{"formula": "CdNa2O4Si", "sg": "No. 25", "xc": "DFT (PBEsol)", "average electron effective mass [m0]": 0.27}